Formula & Space group & Case & Functional & Remark & Result \\
\hline
Ru(0001), with a quarter layer of O in hcp hollows (2×2) & - & Hf atom (in C13H17HfO; bonded to O and 10 C, and to O of the surface) of reacted Hf(MeCp)2Me(OMe) (split into C13H17HfO (on O) and CH3 (on Ru)), coverage 0.57 per nm² & r2SCAN+rVV10 & other products may be lower & hafnium–oxygen bond length 1.93 Å; shortest Hf-C bond distance 2.51 Å; length of the longest hafnium–carbon bond 2.59 Å; d(Hf–O_surf) 2.12 Å; height relative to the topmost heavy atom of the surface before adsorption 2.3 Å \\
the reaction TiCpCl3* → TiCpCl2* + Cl* on Si-terminated C54-TiSi2(111) precovered with 3.7 N(CH3)2 per nm² & - & 1.36 nm² cell & harmonic transition-state theory on optB88-vdW//rev-vdW-DF2 & the same calculation in rev-vdW-DF2 missed its lab check on clean surfaces' barriers; the layer rearranges into a higher form than its reference, and a lower one may exist; may be too fast, as any rise to the separated fragments isn't counted & log10 of the forward rate coefficient in s⁻¹ at 200 °C -0.5; log10 of the forward rate coefficient in s⁻¹ at 300 °C 1.8; log10 of the forward rate coefficient in s⁻¹ at 400 °C 3.5; log10 of the probability of reaction per impinging gas molecule at 300 °C, provided the layer does not block it -7.7 \\
baddeleyite-type hafnia & - & Ti_{i} defect, charge 0, atom: O with 1 Ti at 2.06 Å and 3 Hf at 2.09 to 2.16 Å, 2.1 Å from the defect & r2SCAN ΔSCF & such values missed their lab check; the ground state's spin is unsure & O 1s XPS chemical shift vs. the equivalent site in the defect-free crystal 0.37 eV; O 1s BE shift referenced to the mean over O sites in the pristine host 0.13 eV; initial-state component of the oxygen 1s XPS chemical shift, referenced to the same crystallographic site in the defect-free host 0.52 eV; screening contribution to the O 1s binding-energy shift with respect to the corresponding site in the pristine crystal -0.15 eV \\
NbAl3 (niobium trialuminide) & No. 139 & Pt solute, chemical-potential range limited by precipitation of the pure elements or by vacancies forming spontaneously, without other compounds as competing phases & r2SCAN meta-GGA & this method missed its lab check & equilibrium activation energy Q for diffusion via Al vacancies in the Nb-rich limit, measured from its lowest-energy site 4.15 eV; equilibrium activation energy for diffusion by the Al vacancy mechanism, relative to its most stable site (Al-rich limit) 5.62 eV \\
Ti2AlN & No. 194 & fluorine diffusing interstitially, along the fastest diffusion direction, in the (001) plane & RPBE + harmonic transition-state theory on rescaled r2SCAN geometries and vibrations & not checked against measurements; one saddle of the network is mostly a move of host atoms, with an assumed prefactor & log10 diffusivity (m²/s, T = 100 °C) -20.5; log10 diffusivity (m²/s, T = 400 °C) -14.1; log10 diffusivity (m²/s, T = 800 °C) -11.1; diffusion activation energy Q (from the slope of the Arrhenius plot at 400 °C) 1.06 eV; log₁₀ of the diffusivity prefactor in m²/s at 400 °C -6.1 \\
single oxygen vacancy near the interface between (100)-oriented orthorhombic HfO2 and the amorphous SiO2 beneath it & - & 5.0 Å into the amorphous SiO2 from interface 1, total charge 0, reaction: Si-Si + a free H atom → Si• + H-Si, or a bridge of H & HISS & one path at one site in one model; an end point may not be fully relaxed; may include a change elsewhere in the stack; the path dips below its end; not checked against measurements & final-state total energy relative to the neutral site and atomic H in vacuum -1.24 eV \\
amorphous In-Ga oxide (In:Ga = 1:5) & - & Ga atom (bonded to 5 O; to 4 O without the defect; 3.31 Å from the defect) at interstitial H (charge -1; as H on metal; nearest metals Ga at 1.5 Å, Ga at 2.2 Å, Ga at 2.6 Å, Ga at 3.2 Å and Ga at 3.3 Å) & HSE06 on r2SCAN geometries & such values missed their lab check; a learned potential made the glass; usually not the lowest form at this charge & ⁷¹Ga quadrupolar coupling constant C_Q -18.7 MHz \\
first transition state encountered when HF and H3O⁺ jointly cleave the Ga-N bond of GaF2(H2O)-NHGa(OH)2(H2O) (a cluster representing GaN) in aqueous solution & - & 3 further explicit waters, etchant at 1 mol/L, its parts already together, a path on which the metal first binds the new group; at this point: Ga-F forms and H transfer & B3LYP-D4/C-PCM & - & gallium–nitrogen separation along the bond to the leaving group 1.944 Å; imag. freq. (abs. value) 80 cm-1; incipient Ga–F bond length 2.624 Å; bond angle between the attacking and departing groups 77 degrees \\
CdTe (cadmium telluride) & No. 216 & Cd vacancy at the Te-core 30° Shockley partial, dislocation with b = 1/6⟨112⟩ and u = ⟨110⟩ on the (111) slip plane, lowest-energy core found, one defect per 18.5 Å of dislocation & HSE06 on r2SCAN geometries & the same calculation in r2SCAN missed its lab check in Si & dislocation binding energy for a Fermi level 0.82 eV above the valence band maximum, positive if attractive 0.98 eV; dislocation binding energy for a Fermi level 1.46 eV above the valence band maximum, positive if attractive -0.30 eV \\
α-cristobalite SiO2(101) with 4.9 single silanols per nm² & - & band of the Si-O stretch of OH bonded to Si (the lower in wavenumber of 2 such; 3 modes per cell) at the reacting site after the step Ge-O-H* + HfCl4 → Ge-O-HfCl3* + HCl (earlier: GeCl4 binds at O-H and loses Cl as HCl, then H2O replaces the grafted group's Cl with OH, releasing HCl (three times)), 1.6 nm² cell & rev-vdW-DF2 & the product may have lower forms & average length of the stretching bonds 1.639 Å \\
hydroxylated α-phase Al2O3(0001) bearing 15.3 μ-OH per nm² & - & recoil ejection of Al from the surface, T = 0 K, cell area A = 1.37 nm², outward recoil ⊥ surface, Al bound to 6 substrate O atoms, height −1.76 Å relative to the topmost atom & r2SCAN meta-GGA & - & average Al-O bond length to the surface before the kick 1.88 Å; q_Bader of the kicked Al (before the kick) 2.50 e; average QTAIM charge of the O atoms directly bonded to it before the impulse -1.58 e \\
wurtzite beryllium oxide & - & Bi_{Be} defect, Δμi = 0 for all elements, relative to the elemental phases & HSE06 hybrid DFT & not checked against measurements & formation energy at the VBM for charge state -1 19.62 eV; formation energy at the VBM for charge state -2 27.23 eV; formation energy at the VBM for charge state -3 35.06 eV \\
amorphous indium gallium zinc oxide with an atomic ratio of In:Ga:Zn = 1:2:1 & - & O atom (bonded to 2 In and 2 Zn; 3.68 Å from the defect) at interstitial H (charge -1; as a hydroxyl; nearest metals Ga at 2.3 Å, Ga at 2.4 Å, In at 2.5 Å, Ga at 2.6 Å and In at 2.9 Å) & HSE06 on r2SCAN geometries & such values missed their lab check; a learned potential made the glass; metals trap two of the electrons, and in HSE06 such forms are almost never as stable as charge +1; includes a lasting rearrangement of the glass & ¹⁷O NMR quadrupolar coupling parameter C_Q 1.62 MHz \\
CoSi2 (cobalt disilicide) & No. 225 & CaF2-type, under pure shear stress on (111) along [1-10] & r2SCAN meta-GGA & past the first instability in r2SCAN & strain normal to the shear plane at 14% shear strain -1.7 %; strain normal to the shear plane at 17.5% shear strain -2.6 %; strain normal to the shear plane at 21% shear strain -3.3 %; strain normal to the shear plane at 24.5% shear strain -4.0 %; strain normal to the shear plane at 28% shear strain -4.9 %; strain normal to the shear plane at 31.5% shear strain -5.1 % \\
Cu(CF3C(O)CC(CF3)O)(hfac) adsorbed on Al/Cu-terminated η2-CuAl(001) (axes b < c < a) & - & hfac: hexafluoroacetylacetonate & rev-vdW-DF2 & some starts fell apart, so it may be short-lived & minimum Cu(ads)-Cu(surf) bond distance 2.46 Å; minimum bond length from adsorbed-species copper to surface aluminum 2.49 Å; minimum bond length from adsorbed-species oxygen to surface aluminum 1.77 Å; minimum bond length from adsorbed-species carbon to surface aluminum 2.05 Å; longest Cu–O bond in the adsorbed species 2.10 Å; longest O–C bond in the adsorbed species 1.42 Å \\
O-site Cl in amorphous Ga-Zn mixed oxide ([Ga]:[Zn] = 1:2) & - & EF at the CBM, chemical potentials referenced to ½Cl2 and ½O2 & HSE06 hybrid DFT & a learned potential made the glass; not checked against measurements & formation energy standard deviation among defect sites, charge +1 0.34 eV \\